Simulation summary

formula  space group  system  theory  result  experiment
IrTe$_7$Se$_{32}$  P1, #1  -  r²SCAN+rVV10  V/N 30.1 A^3/atom  -
GaHf$_3$N$_4$(110) surface  Pm-3m, #221  -  r²SCAN+rVV10  E$_{vac}$ − E$_F$ 2.61 eV  -
Ag$_2$HfTeO$_6$  R3, #146  -  r2SCAN meta-GGA  magnetization M 0.00 μ_B/atom  -
Nb$_3$V  Cmcm, #63  -  DFT (PBEsol)  V/N 16.4 A^3/atom  -
Ti2Rh3Cu  P-3m1  (10-14) surface  r2SCAN meta-GGA  E$_{vac}$ − E$_F$ 4.57 eV  -
AuAl31Bi16Sb16  C2  -  r²SCAN+rVV10  V/N 30.5 A^3/atom  -
tetravanadium heptoxide  P-1, #2  -  r²SCANh  magnetization M 0.55 μ_B/atom  -
V$_6$CoSi(100) surface  Pm-3, #200  -  r2SCAN meta-GGA  surface energy γ 2.59 J m⁻²  -
Bi$_2$Ge$_2$S$_5$  P-3m1, #164  -  r²SCAN+rVV10  V/N 23.2 A^3/atom  -
KAuCd2  Cmcm  -  r2SCAN meta-GGA  V/N 26.1 A^3/atom  -
ScIn  P4/mmm  (211) surface  r²SCAN+rVV10  E$_{vac}$ − E$_F$ 3.79 eV  -
Ti3Bi  Cmcm  -  DFT (PBEsol)  theoretical band gap 0.00 eV  Ti3Bi (phase not stated): band gap 0 eV (a metal, no gap)